Ba₂NiNbO₆ (barium nickel niobium oxide) (R3̄m) by r²SCAN => maximum magnetic moment on an individual atom 1.67 μ_B, magnetisation μ_0M 0.00 T, magnetic energy difference ΔE = E_other − E_FM (lowest-energy other order) -1 meV per magnetic atom
CsFeO2 (I-42d) by r²SCAN+U => volumetric mass density 4.94 g cm⁻³
Sc2SbS3I3 (P21/m) by HSE => theoretical direct band gap 2.31 eV
La₃BC₃ (P4/mmm) by r²SCAN => volumetric mass density 5.87 g cm⁻³, energy above the convex hull of competing phases 51 meV/atom, DOS at the Fermi level 0.184 per eV per atom